Calculated properties

| crystal | system | method | remark | result |
|---|---|---|---|---|
| a 5-layer stack of H-MoTe2 in AbA BcB CaC AbA CaC stacking | sites lettered from the bottom, anions in capitals | optB86b-vdW | not checked against measurements; sensitive to the choice of valence shells | vertical distance between the adjacent surface atomic planes of layers 1 and 2, counted from the bottom 3.443 Å; vertical distance between the adjacent surface atomic planes of layers 2 and 3, counted from the bottom 3.445 Å; vertical distance between the adjacent surface atomic planes of layers 3 and 4, counted from the bottom 3.446 Å; vertical distance between the adjacent surface atomic planes of layers 4 and 5, counted from the bottom 3.446 Å |
| 6-layer WSe$_2$ with AbA CaC AbA CaC AbA BcB stacking | sites labeled bottom to top, uppercase for anions and lowercase for cations | optB86b-vdW | not checked against measurements; sensitive to the choice of valence shells | vertical distance between the adjacent surface atomic planes of layers 1 and 2, counted from the bottom 3.196 Å; vertical distance between the adjacent surface atomic planes of layers 2 and 3, counted from the bottom 3.195 Å; vertical distance between the adjacent surface atomic planes of layers 3 and 4, counted from the bottom 3.195 Å; vertical distance between the adjacent surface atomic planes of layers 4 and 5, counted from the bottom 3.195 Å; vertical distance between the adjacent surface atomic planes of layers 5 and 6, counted from the bottom 3.195 Å |
| GaSe multilayer (N = 4) with stacking sequence (AbbA)(BaaB)(AccA)(CaaC) | sites labeled bottom to top, uppercase for anions and lowercase for cations | rev-vdW-DF2 | not checked against measurements; sensitive to the choice of valence shells | vertical distance between the adjacent surface atomic planes of layers 1 and 2, counted from the bottom 3.254 Å; vertical distance between the adjacent surface atomic planes of layers 2 and 3, counted from the bottom 3.221 Å; vertical distance between the adjacent surface atomic planes of layers 3 and 4, counted from the bottom 3.255 Å |